Computed values

1. Sc$_3$TaO$_7$ (scandium tantalum oxide) (C222$_1$), (010) biaxial strain, ε$_∥$ = +1.6%, ε$_⊥$ = 0: PBEsol computed smallest direct gap 3.386 eV
2. Ca$_2$ZrSnO$_6$ (calcium zirconium tin oxide) (P4/mmm), constrained to the Pb$_2$ZrSnO$_6$ lattice: PBE0@PBE computed smallest direct gap 4.905 eV
3. SnSSe, sheet, +3% biaxial strain in its plane: HSE06@PBE computed smallest direct gap 2.058 eV
4. Al$_4$PAs$_2$Sb (Pm), -1.5% biaxial strain parallel to (010): HSE06@PBE computed smallest direct gap 1.493 eV
5. NaGaF$_4$ (sodium gallium fluoride) (R$\bar{3}$m): LDA computed smallest direct gap 4.804 eV
6. Mo$_3$WS$_3$Se$_5$ (P3m1), +1.5% biaxial strain parallel to (0001): GFN1-xTB (tight binding) computed smallest direct gap 0.820 eV
7. HfSSe (P3m1), +3% shear strain between [0001] and [1-100]: HSE06@PBE computed smallest direct gap 2.515 eV
8. ZrHfGeSiO$_8$ (I$\bar{4}$), +1.6% biaxial strain parallel to (001): HSE06@PBE computed smallest direct gap 6.015 eV